Calculated properties

amorphous In-Zn oxide (In:Zn = 2:1), O atom (bonded to 2 In and 2 Zn; 2.19 Å from the defect) at interstitial H (charge -1; as a hydroxyl; nearest metals Zn at 2.5 Å, Zn at 2.6 Å, Zn at 2.6 Å, In at 2.7 Å and In at 2.8 Å); LAK on r²SCAN geometries (remark: such values missed their lab check; a learned potential made the glass; it may ionize in a larger cell; metals trap two of the electrons, and in HSE06 such forms are almost never as stable as charge +1; the sign means little, as η is near 1); quadrupole coupling C_Q of ¹⁷O: -2.89 MHz
interstitial O near the interface of SiO2 with the ±c faces of 4H-SiC, d = 4.9 Å into 4H-SiC, interface 2, 4H-SiC (000-1) (C face)/SiO2, q = +2: bonded to 1 C + 2 Si, q = -2: bonded to 3 Si; hybrid DFT (HSE06) (remark: one site in one model; one charge is only metastable; this method missed its lab check); transition level above valence band of amorphous SiO2 (0/-1): 5.85 eV; transition level below conduction band of amorphous SiO2 (0/-1): 1.62 eV
zincblende gallium(III) arsenide, gold on the gallium site (Au_Ga), overall spin moment 2 μB when the defect charge is 0, 1 μB when it is -1; DFT (r2SCAN) (remark: the spin is unsure; from an extrapolated curve; such barriers missed their lab check, and real ones can be far lower); classical capture barrier from the configuration-coordinate curves (electron capture at charge 0): 0.86 eV; classical capture barrier from the configuration-coordinate curves (hole capture at charge -1): 0.18 eV
4H-carborundum, vanadium on the silicon site adjacent to a native carbon interstitial, lowest-energy configuration for each charge state; hybrid DFT (HSE06) (remark: the spin is unsure; not checked against measurements); change in formation energy at a hydrostatic volume change of -1.5% (charge +1, Fermi level at the valence band top): 273 meV; change in formation energy at a hydrostatic volume change of +1.5% (charge +1, Fermi level at the valence band top): -265 meV; change in formation energy at -2% biaxial strain in the (001) plane (charge +1, Fermi level at the valence band top): 619 meV; change in formation energy at +2% biaxial strain in the (001) plane (charge +1, Fermi level at the valence band top): -454 meV; change in formation energy at -1% strain under uniaxial stress along [100] in the most favourable orientation (charge +1, Fermi level at the valence band top): 170 meV; change in formation energy at +1% strain under uniaxial stress along [100] in the most favourable orientation (charge +1, Fermi level at the valence band top): -75 meV
wurtzite gallium(III) nitride, cadmium–vacancy defect pair (Cd_Ga–v_N), charge 0, atom: Cd with 3 N at 2.24 Å and 3 Ga at 2.84 to 2.87 Å, part of the defect; HSE06 ΔSCF on r²SCAN geometries (remark: such values missed their lab check, which had only other elements); core-level Cd 3d binding-energy shift (relative to Cd on Ga's site at charge -1): 1.12 eV
cubic hafnium monocarbide(110) surface in Fm-3m, no. 225, 16.4 Å thick slab, stepped cleavage, 4.64 × 6.56 Å surface cell, Hf atom 1.55 Å below the topmost atom; DFT (r2SCAN); Bader charge: 1.94 e; shortest Hf-C distance: 2.189 Å
amorphous multicomponent oxide with In, Ga and Zn cations in a mole ratio of 4:1:1, O atom (bonded to 2 In, 1 Ga and 1 Zn; 3.94 Å from the defect) at interstitial H (charge +1; as a hydroxyl; nearest metals Zn at 2.4 Å, Ga at 2.5 Å, In at 2.6 Å, In at 2.8 Å and In at 2.9 Å); HSE06 on r²SCAN geometries (remark: such values missed their lab check; a learned potential made the glass); quadrupole coupling C_Q of ¹⁷O: 2.98 MHz
bare α-Al2O3(1-102), ordered monolayer of the amine C18H39N (R-NH2 → RNH2*, R = octadecyl), 4.11 molecules per nm², 1 per cell; BEEF-vdW on rev-vdW-DF2 geometries (remark: this kind of calculation missed its lab check; such changes were mostly too negative); change in work function on coating (the step in the vacuum level, with no band bending): -2.16 eV
outward diffusion of N at the Mo(111) surface, the most weakly bound atom of an adsorbed layer of 5.8 N atoms/nm² (3 per cell), with the others left on the surface, from its most stable site up to 2.15 Å deep to that on the surface; BEEF-vdW on rescaled rev-vdW-DF2 geometries (remark: not checked against measurements); overall barrier (without zero-point energy): 1.32 eV
gas-phase dissociative electron attachment e⁻ + AcOtBu → OtBu⁻ + CH3CO, parent molecule: tert-butyl acetate; CCSD(T)//ωB97X-D3(BJ) (remark: not checked against measurements); thermochemical threshold energy at 0 K: 2.36 eV
α-cristobalite SiO2(101) surface with 4.9 single silanol groups per nm², band of the Si-O stretch of O bonded to Mo and Si (mixed with the Mo-O stretch of O bonded to Mo and Si; one mode per cell) at the reacting site after the step O-MoOCl3* + NH3 → O-MoOCl2(NH2)* + HCl (earlier: MoOCl4 binds at O-H and loses Cl as HCl), computational cell 1.6 nm² in area; DFT-PBEsol (remark: such values missed their lab check in r2SCAN+rVV10; the product may have lower forms); harmonic wavenumber: 999 cm-1
A-lanthanum(III) oxide, hafnium–vacancy defect pair (Hf_La–v_La), charge +1, spin 1/2, about C1 symmetry, nucleus: La with 7 O at 2.27 to 2.82 Å, 2.63 Å from the atom with the most spin; DD-PBE0 on HSE06 geometries (remark: a lower, rearranged state exists; the isotropic part lacks core polarization); isotropic ¹³⁹La hyperfine coupling a: -10.3 MHz; axial ¹³⁹La hyperfine coupling b (A∥ = a + 2b): 0.82 MHz
the reaction CH2CHCH* → CHCHCH* + H* on Ni-terminated δ-Ni2Si(100) (axes b < a < c) precovered with 15.3 Si per nm², 1.05 nm² cell; harmonic transition-state theory on RPBE//rev-vdW-DF2; log10 of the backward rate constant in s⁻¹ (300 °C, per site at unit coverages): 3.0
structural model 3 of SiO2 on (001)-oriented Si, Si vacancy with added 3 H (charge -1; 3.3 Å into the Si from the interface; nearest its centre are H at 1.1 Å, H at 1.1 Å and H at 1.1 Å) in a stack; PBEsol on HSE06 geometries (remark: atoms' shifts narrowly missed their lab check; one small model of the interface); initial-state Si 2p binding-energy shift caused by the defect (mean over 3 atoms 3.9 Å from the defect's centre, the lower in value of 2 sorts there): -0.34 eV; initial-state Si 2p binding-energy shift caused by the defect (mean over 2 atoms 3.9 Å from the defect's centre, the higher in value of 2 sorts there): -0.29 eV; initial-state Si 2p binding-energy shift caused by the defect (mean over 2 atoms 4.1 Å from the defect's centre, the 3rd highest in value of 3 sorts there): -0.42 eV; initial-state Si 2p binding-energy shift caused by the defect (one atom 4.1 Å from the defect's centre, the 2nd highest in value of 3 sorts there): -0.31 eV; initial-state Si 2p binding-energy shift caused by the defect (one atom 4.1 Å from the defect's centre, the highest in value of 3 sorts there): -0.20 eV; initial-state Si 2p binding-energy shift caused by the defect (one atom 4.2 Å from the defect's centre): -0.47 eV
bare rutile TiO2(110), reaction ZnEt2 → ZnEt* + Et* (dissociative adsorption), 1.15 nm² cell; r²SCAN+rVV10 (remark: sensitive to the slab's thickness); Zn-O distance at the transition state (a bond that the reaction forms): 2.10 Å; C-Ti distance at the transition state (a bond that the reaction forms): 2.41 Å; Zn-C distance at the transition state (a bond that the reaction breaks): 2.09 Å; lower bound on the transition state's imaginary frequency: 274 cm-1
trigonal Ni2Al3 in P-3m1, no. 164, iridium on the nickel site (Ir_Ni); DFT (r2SCAN); Bader charge of Ir: -4.40 e; magnetic moment of Ir: 0 μB; relaxation volume: 6.4 Å³; shortest Ir-Al distance: 2.46 Å; shortest Ir-Ni distance: 2.76 Å
amorphous multicomponent oxide with In, Ga and Zn cations in a mole ratio of 1:4:1, O atom (bonded to 3 Ga; 2.97 Å from the defect) at an O vacancy (charge +2; the missing O was bonded to 3 Ga; nearest metals Ga at 2.3 Å, Ga at 2.3 Å, Ga at 2.9 Å, Zn at 3.0 Å and Ga at 3.0 Å); DFT (r2SCAN) (remark: such values missed their lab check; a learned potential made the glass; includes a lasting rearrangement of the glass); quadrupole coupling C_Q of ¹⁷O: 5.97 MHz; field-gradient asymmetry η: 0.44
tetragonal titanium monoaluminide in P4/mmm, no. 123, CuAu-type (L1_0), uniaxial-stress compression along [110]; DFT (r2SCAN) (remark: past the first instability in r2SCAN); transverse strain (perpendicular to the load and to [001], at 14% compressive strain): 1.1 %; transverse strain (perpendicular to the load and to [001], at 16% compressive strain): 1.3 %; transverse strain (perpendicular to the load and to [001], at 18% compressive strain): 1.6 %; transverse strain (perpendicular to the load and to [001], at 20% compressive strain): 1.7 %; transverse strain (perpendicular to the load and to [001], at 22% compressive strain): 2.0 %; transverse strain (perpendicular to the load and to [001], at 24% compressive strain): 2.5 %
cubic gold in Fm-3m, no. 225, La solute; DFT (r2SCAN) (remark: this method missed its lab check on differences between solutes); equilibrium activation energy of diffusion by vacancies, from its most stable site: 0.41 eV
tetragonal (P42/nmc) Hf0.5Zr0.5O2 with La on 6.25% of the cation sites and Cl on 3.12% of the anion sites, stress-free, one quasi-random Hf15Zr15La2O62Cl2 cell; r²SCAN+rVV10 (remark: this method missed its lab check; the tetragonal cell is distorted, and is tetragonal only on average); energy relative to the polar Pca21 phase: 28.9 meV per formula unit
Mn substituting for Si at the (101) twin boundary in MnP-type NiSi, 1.98 solute atoms per nm²; PBEsol + Landauer transport (remark: the same calculation in r2SCAN missed its lab check on pure metals' clean boundaries; a lower structure may exist; what a magnetic solute adds depends strongly on the functional; may not be converged); specific resistance added to the clean boundary's: 0.74 fΩ m²; specific resistance: 2.34 fΩ m²; mean electron reflection probability: 59.7 %; Landauer conductance per area: 0.2549 ×10¹⁵ S/m²
amorphous ZrO2 on an amorphous Al2O3 substrate, Zr atom (bonded to 4 O at 1.96 to 2.12 Å; 2.0 Å from the defect's centre; 0.7 Å into the amorphous ZrO2 from the interface) at an O vacancy (charge 0; 1.1 Å into the amorphous Al2O3 from the interface) in a stack; r²SCAN ΔSCF on HSE06 geometries (remark: atoms' shifts narrowly missed their lab check; one small model of the interface); core-level Zr 3d binding-energy shift (relative to the mean line inside the amorphous ZrO2 without the defect): -0.87 eV
hydroxylated monoclinic ZrO2(001) (7.5 nm⁻² bridging OH), etch step *Zr + *OH + HI(g) → *Zr-I + H2O(g) (HI turning OH into H2O), simulation box with 1.07 nm² in-plane area; r²SCAN+rVV10 (remark: charges from the smooth valence density); Bader charge of the reacting O atom at the transition state: -1.30 e; Bader charge of the reacting I atom at the transition state: -0.18 e; Bader charge of the reacting H atom at the transition state: 0.15 e
(1-100) GaN capped with SiO2, Si atom (bonded to 3 O at 1.57 to 1.85 Å and 1 N at 1.79 Å; 2.2 Å from the defect's centre; 0.7 Å into the amorphous SiO2 from the interface) at an O vacancy (charge +2; 1.4 Å into the amorphous SiO2 from the interface) in a stack; r²SCAN ΔSCF on HSE06 geometries (remark: atoms' shifts narrowly missed their lab check; one small model of the interface; the frozen core made Si's shifts 12% too large in test molecules; not converged with the cell's size); core-level Si 2p binding-energy shift (relative to the mean line inside the amorphous SiO2 without the defect): 1.24 eV
zircon-type ZrSiO4, missing oxygen atom (v_O), charge +1, spin 1/2, about Cs symmetry, nucleus: Zr with 8 O at 2.11 to 2.29 Å, 3.66 Å from the atom with the most spin; hybrid DFT (HSE06) (remark: this charge is never the stable one; the isotropic part is numerically unsure by about 3 MHz; the isotropic part lacks core polarization); principal ⁹¹Zr hyperfine value (smallest in size): -13.0 MHz; principal ⁹¹Zr hyperfine value (middle in size): -13.1 MHz; principal ⁹¹Zr hyperfine value (largest in size): -19.6 MHz
normal spinel magnesium aluminum oxide, manganese on the magnesium site (Mn_Mg), at the chemical-potential limit giving the lowest formation energy, Δμ(Mn) = 0 eV, Δμ(Mg) = -2.09 eV (elemental references); r²SCAN with HSE06 band edges (remark: not checked against measurements); formation energy with Fermi level at valence band top (charge +2): -3.79 eV; formation energy with Fermi level at valence band top (charge +1): -2.38 eV; formation energy with Fermi level at valence band top (charge 0): 0.05 eV; formation energy with Fermi level at valence band top (charge -1): 7.73 eV; formation energy with Fermi level in mid gap: 0.05 eV
W-site Ru at the commensurate tetragonal WSi2(110)/TiN(111) heterointerface, Ti-terminated on the TiN side, most favorable segregation site, 1 solute per 0.71 nm², supercell with 4:9 surface cells, rotation angle 0.2°, in-plane strains in TiN of 1.2% and 0.4%; DFT (r2SCAN) (remark: an idealized interface, with no sites tried inside the TiN); shortest Ru-Si distance from the solute: 2.39 Å; shortest Ru-Ti distance from the solute: 2.61 Å; shortest Ru-W distance from the solute: 3.03 Å; Bader charge of the Ru solute: -1.11 e; Hirshfeld magnetic moment of the Ru solute: 0.00 μB; Voronoi volume of the Ru solute: 13.3 Å³
single oxygen vacancy with an added NH unit near the amorphous SiO2/amorphous InGaZnO4 heterointerface, 0.3 Å into the a-SiO2 from interface 1; TASK (remark: one site in one model; the passivant doesn't stay bonded at the defect; includes a wider rearrangement of the stack; the same calculation in HSE06 missed its lab check); transition level above valence band of amorphous InGaZnO4 (+3/+2): 0.69 eV; transition level above valence band of amorphous InGaZnO4 (+2/0): 0.50 eV
dissociation of BHOC(CF3)(CHC(CF3)(O))* into hfac* and BH* on the Rh(100) surface, hfac: hexafluoroacetylacetonate; harmonic transition-state theory on r²SCAN+rVV10//rev-vdW-DF2 (remark: the same calculation in rev-vdW-DF2 missed its lab check on barriers; further bonds break past the saddle); log10 of the forward rate constant in s⁻¹ (200 °C): 5.7; log10 of the forward rate constant in s⁻¹ (300 °C): 6.9; log10 of the forward rate constant in s⁻¹ (400 °C): 7.8; log10 of the backward rate constant in s⁻¹ (300 °C, per site at unit coverages): 3.0
rearranged form of hydroxylated tetragonal SrTiO3(001), SrO-ended, with OH that bridge two Sr and lattice OH, after adsorbing 5.0 HF per nm², reaction HF(g) → HF(surface, split or whole), 1.21 nm² cell; RPBE//r²SCAN+rVV10 (remark: not checked against measurements; a rebuilt layer, which a real surface needn't reach); mean reaction energy (from zero up to this coverage): -1.23 eV; mean reaction energy (from 3.3 per nm² up to this coverage): -1.20 eV
excess Re atom in non-crystalline TiB2, largest interstitial voids as initial sites, relaxed, arithmetic mean over sites; RPBE on r²SCAN geometries (remark: the same calculation in r2SCAN missed its lab check; a learned potential made the glass; the glass settled further at some sites; single hops understate the barrier to diffusion); barrier of the easiest single hop: 2.17 eV; solution energy at the easiest hop's saddle (against bulk Re): 1.84 eV
the gas-phase abstraction Ir(EtCp)(CO)2 + NH2 → Ir(cyclo[C(CH2CH2)CHCHCHCH])(CO)2 + NH3; ωB97X-D3(BJ); Hirshfeld charge on the Ir in the first product: 0.04 e; N-H distance (new bond in the second product): 1.01 Å; N-H Mayer bond order (new bond in the second product): 1.00; Hirshfeld charge on the N in the second product: -0.33 e